- Ni₃Zr₂Ba₂O₈ [I4/mmm]: PBEsol magnetic moment 0.0 μB/atom